Simulation summary

r²SCAN predicts that Ge replacing Si in alpha-quartz SiO₂ [P3₂21] (μ_tot(q = 0) = 0 μB, μ_tot(q = -1) = 1 μB) (remark: the same atoms are lower as another defect; one vibration describes it poorly; such values missed their lab check) has a Huang–Rhys factor for lattice relaxation after the charge-state change -1 → 0, evaluated in charge state 0 of 87, an effective phonon energy at charge 0, 0/-1 configuration coordinate of 28 meV, an effective phonon energy at charge -1, 0/-1 configuration coordinate of 31 meV and a FWHM at 0 K of the luminescence from hole capture by a centre of charge -1 of 0.71 eV.